Calculated properties

Within revM11, C₂H₈ZnN₂O₄Te₂ (P2₁/c) (at 8 GPa) is found to have a calculated VBM–CBM gap of 8.28 eV. Within hybrid DFT (HSE06), TaRbP₂O₈ (C2/m) (+0.5% axial strain in the [001] direction) is found to have a calculated VBM–CBM gap of 5.04 eV.